Computed values

With r2SCAN meta-GGA, we obtain for Cu on Ga's site near the interface of amorphous SiO2 on amorphous InGaZnO4 (2.8 Å into the amorphous InGaZnO4 from interface 1) (remark: one site in one model; shallow levels aren't counted; includes a wider rearrangement of the stack) a lowest-formation-energy charge state with the Fermi level at the valence band edge of amorphous InGaZnO4 of 1 e and a stable charge state at the CBM of amorphous InGaZnO4 of -1 e.